Computed values

Li4NCl (space group R-3m, no. 166) by DFT-r2SCAN → formation enthalpy -1.01 eV per atom
SrIrP (space group P213) by DFT-r2SCAN → mass density 8.09 g/cm^3, formation energy with respect to competing phases -147 meV/atom, cohesion energy 5.23 eV per atom, electronic DOS g(E_F) 0.21 per eV per atom